r²SCAN+rVV10 predicts that a surface F atom (bonded to Hf; 0.4 Å below the adsorbate-free surface's top heavy atom; one of 2 alike) beside intact adsorbed benzotriazole on fluorinated m-HfO2(-111) slab with 18.3 F atoms per nm² of surface (surface coverage 0.76 nm⁻²) (remark: the surface is metastable, as it has a lower form; a bond of the surface opens) has a r(F-Hf) of 1.90 angstrom.